| crystal | space group | case | functional | change of the cell's net moment with one Cu atom added [μB] |
|---|---|---|---|---|
| BiLi<sub>2</sub>NbO<sub>6</sub> | R3, rhombohedral | interstitial Cu atom (Cu<sub>i</sub>) | r2SCAN | 1 |